Simulation summary

Within HSE06 on r2SCAN geometries, an O atom (bonded to 2 In and 1 Ga at 1.86 to 2.14 Å) in low-density a-InGaZnO₄ (ρ = 4.75 g/cm³) (pristine, quenched model 1) (remark: such values missed their lab check; a learned potential made the glass) is found to have a ¹⁷O NMR quadrupolar coupling parameter C_Q of 5.29 MHz.